Co₂SiGe (Cm) by r2SCAN+rVV10 (remark: doubtful: it includes the strain energy of another functional's geometry) => energy of mixing from CoGe and CoSi in the C2/m structure 20.02 meV/atom